- rhombohedral ScBiSe2 (R-3m): r2SCAN+rVV10, from the Fermi surface mean plasma frequency 4.09 eV
- Ca2AsS (R-3m): r2SCAN, from the Fermi surface mean plasma frequency 3.18 eV
- cubic In3Br4 (Pm-3m): r2SCAN+rVV10, from the Fermi surface mean plasma frequency 3.31 eV
- trigonal Ti3S4 (P-3m1): r2SCAN, from the Fermi surface mean plasma frequency 2.17 eV
- LiY2Au6 (I4/mmm): r2SCAN, from the Fermi surface mean plasma frequency 4.62 eV
- orthorhombic NiNdGe3 (Cmmm): r2SCAN, from the Fermi surface mean plasma frequency 3.91 eV
- cubic Cd3Au4Mg (Im-3m): r2SCAN, from the Fermi surface mean plasma frequency 8.54 eV
- RbNi2P2 (C2/m): r2SCAN, from the Fermi surface mean plasma frequency 3.23 eV
- trigonal Zn2Pt4Ca2Sr3P6 (P-3m1): r2SCAN, from the Fermi surface mean plasma frequency 4.38 eV
- hexagonal SnPdNd (P-62m): r2SCAN, from the Fermi surface mean plasma frequency 2.52 eV
- hexagonal BeTaB (P63/mmc): r2SCAN, from the Fermi surface mean plasma frequency 2.89 eV
- 1T-TiTe2 (P-3m1): r2SCAN, from the Fermi surface mean plasma frequency 2.98 eV